- monoclinic ZrO₂ (P2₁/c, #14), Nᵢ, charge +1, atom: Zr with 7 O at 2.07 to 2.33 Å and 1 N at 2.47 Å, 2.5 Å from the defect: DFT-r2SCAN Zr Bader charge q (ground state) 2.67 e, shift in the QTAIM atomic charge of Zr from its value in the defect-free crystal 0.01 e